[PBEsol] (0001) rhombohedral Co2 Fe2 Ge1 surface (R-3m), 8.2 Å thick film: surface energy γ = 2.55 J m⁻²
[MS1] (110) tetragonal Sc8 Y1 surface (I4/mmm), 6.9 Å thick film (remark: doubtful: it includes the strain energy of another functional's geometry): surface energy γ = 1.19 J m⁻²
[PBEsol] (100) tetragonal Co2 Ge1 P1 Sr1 surface (I4mm), 3.8 Å thick film: surface energy γ = 1.49 J m⁻²
[HSE12s] Zr2CoSi2 (C2/m), (010) surface, 7.7 Å film (remark: doubtful: it includes the strain energy of another functional's geometry): surface energy γ = 2.68 J m⁻²
[HSE06] Al2B3As3Sb2 (Imm2), (010) surface, 7.5 Å film (remark: doubtful: it includes the strain energy of another functional's geometry): surface energy γ = 0.86 J m⁻²
[HSE06] (11-20) rhombohedral Cd1 Se1 Te4 Zn4 surface (R3m), 8.6 Å thick film: surface energy γ = 0.22 J m⁻²
[vdW-DF2] (11-20) rhombohedral Cd2 Hg1 O3 surface (R-3m), 3.4 Å thick film: surface energy γ = 0.71 J m⁻²
[r²SCAN] (010) monoclinic Ag3 Pt1 surface (C2/m), 8.5 Å thick film: surface energy γ = 1.26 J m⁻²